Formula, Case, Method, Remark, ¹⁷O quadrupole coupling C_Q (eQV_zz/h) [MHz], Quadrupole asymmetry parameter η
amorphous InGaZnO4 of low density (4.75 g/cm³), "O atom (bonded to 1 In, 1 Ga and 2 Zn; 3.39 Å from the defect) at interstitial H (charge +1; as a hydroxyl; nearest metals Zn at 2.3 Å, Zn at 2.4 Å, In at 2.6 Å, Zn at 2.7 Å and Ga at 2.9 Å)", DFT-r2SCAN, such values missed their lab check; a learned potential made the glass, -2.84, 0.37